Computed values

Ca2NBr in R-3m; HSE06 hybrid DFT; volume per atom: 20.4 Å3/atom